At the r2SCAN meta-GGA level, substitutional cobalt on the gallium site in zincblende GaP shows a dNN(Co–P) at q = +2 of 2.18 Å, a distance of the Co atom from the lattice site, charge +2 of 0.08 Å, a dNN(Co–P) at q = 0 of 2.27 Å, a distance of the Co atom from the lattice site, charge 0 of 0.02 Å, a dNN(Co–P) at q = -1 of 2.27 Å and a distance of the Co atom from the lattice site, charge -1 of 0.04 Å.

At the DD-RSH-CAM level, interstitial cobalt in zincblende InP shows a dNN(Co–P) at q = +2 of 2.47 Å and a dNN(Co–P) at q = +1 of 2.47 Å.